Simulation summary

compound; symmetry; method; result
Ba4OBr6; P63mc; r2SCAN+rVV10; "elastic constant C11 52.6 GPa; elastic constant C12 25.2 GPa; elastic constant C13 22.3 GPa; elastic constant C33 39.6 GPa; elastic constant C44 11.9 GPa"
monoclinic IrBrF₂; C2/m; r2SCAN+rVV10; "E above hull 57 meV atom⁻¹; E_coh 3.81 eV per atom; crystallographic density D_x 7.43 g/cc; heat of formation with spin-orbit effects included -1.118 eV per atom"
orthorhombic Sc₄RuGa₃; Pmm2; r²SCAN; calculated band gap 0.00 eV
orthorhombic KCuHfS₃; Cmcm; r²SCAN; "electron effective mass along [100] 0.27 mₑ; electron effective mass along c 4.2 mₑ; effective mass of electrons along the crystallographic b axis 12 mₑ"
orthorhombic HfTiN; Cmmm; r²SCAN; "Hf 5d partial density of states at the Fermi level per eV per Hf atom 0.46; Ti 3d partial density of states at the Fermi level per eV per Ti atom 0.64; N 2p partial density of states at the Fermi level per eV per N atom 0.072"
rhombohedral Na₃Y₃TeS₈; R3̄m; r²SCAN; "effective mass of conduction electrons within the a–b plane 0.40 mₑ; electron effective mass along c 0.93 mₑ"
triclinic Co₂RhSe₄; P1̄; HSE06; calculated band gap 0.00 eV
monoclinic Rb₂MgUTe₄; P2/m; r2SCAN+rVV10; DOS at the Fermi level 0.28 per eV per atom
monoclinic SrLaAgSe₃; P2₁/m; r2SCAN with spin–orbit coupling; "valence-band spin-splitting energy 0.00 meV; α (VB spin splitting) 0.00 eV Å; energy separation of the spin-split conduction bands 0.00 meV; coefficient α of the linear-in-k spin splitting in the conduction band 0.00 eV Å"
Sc2Ru2Al; Immm; r²SCAN; "shear modulus μ 34.8 GPa; Young's modulus of elasticity 96.0 GPa; Poisson's ratio 0.38; crystallographic density D_x 6.04 g/cc; bulk modulus under hydrostatic loading 129 GPa; universal anisotropic index 1.5"
monoclinic Ba₃CuAg; C2/m; r2SCAN+rVV10; "ρ × λ (worst axis) 64.1 ×10⁻¹⁶ Ω m²; degree of transport spin polarisation 6 %"
Sc4PdAgGa2; R-3m; r²SCAN; "absorption cross section per unit volume of a small sphere in water from 400 to 700 nm 19 μm²/μm³; absorption cross section per unit volume of a small sphere in water from 700 to 1350 nm 9.9 μm²/μm³"